Calculated properties

formula	symmetry	case	functional	result
Mg3ZnSe4	P-43m	(211) surface	r2SCAN+rVV10	γ_surf 0.81 J/m2
ordered inverse spinel Zn₂SnO₄	P4₁22, No. 91	temperature: 600, bands: hse06, carriers: holes, doping: 19	AMSET without the carriers' screening of phonons (r2SCAN's bands fitted to HSE06's, with spin-orbit coupling)	AMSET hole drift mobility at T = 600 K 1 cm²/Vs; μh (AMSET, 600 K, second-best axis) 1 cm²/Vs; Fröhlich scattering fraction for holes in the impurity-free crystal at 600 K 95 %; hole POP scattering rate at 600 K (undoped crystal) 334.7 per ps; hole mobility at p = 10¹⁹ cm⁻³ and 600 K (AMSET) 1 cm²/Vs; electrical conductivity σ computed with AMSET for 10¹⁹ cm⁻³ hole doping at 600 K 1 S/cm